{"formula": "clean Si-Co-Si trilayer-terminated CoSi₂(111)", "case": "surface Co atom (bonded to 7 Si, and to Ti of the adsorbate; 0.5 Å below the adsorbate-free surface's top heavy atom) beside intact adsorbed TiF4, coverage 0.91 per nm²", "xc": "r2SCAN on r2SCAN+rVV10 geometries", "ground-state q_Bader(Co) [e]": -1.26, "Bader charge of Co with the core hole (hole charge included) [e]": -0.98}
{"formula": "clean (0001) surface of cobalt", "case": "surface Co atom (bonded to 9 Co, and to N and F of the adsorbate; 0.3 Å above the adsorbate-free surface's top heavy atom) beside reacted NF3 (split into N (on Co) and 3 × F (on Co)), coverage 1.19 per nm²", "xc": "r2SCAN on r2SCAN+rVV10 geometries", "remark": "other products may be lower", "ground-state q_Bader(Co) [e]": 0.46, "Bader charge of Co with the core hole (hole charge included) [e]": 0.27, "m_spin at the Co site (ground state) [Bohr magnetons]": 1.90, "Co local spin moment in the core-ionized state [Bohr magnetons]": 0.30}